Calculated properties

LAK on r2SCAN geometries predicts that an O atom (bonded to 1 In and 2 Ga; 2.79 Å from the defect) at an O vacancy holding two H (charge +2; as one H on metal and a hydroxyl; the missing O was bonded to 2 Ga and 1 Zn; nearest metals Ga at 1.8 Å, Zn at 1.9 Å, Ga at 2.4 Å, In at 2.8 Å and Zn at 3.6 Å) in non-crystalline InGaZnO4 formed by cooling at 270 kelvin per picosecond (remark: such values missed their lab check; a learned potential made the glass; includes a lasting rearrangement of the glass) has a quadrupole coupling C_Q of ¹⁷O of -3.65 MHz.